crystal, symmetry, theory, remark, mean electron effective mass [electron masses]
AuRb3I2, "Immm, orthorhombic", HLE17, doubtful, 0.80
In3KF4, "Pm, monoclinic", r²SCAN, -, 0.61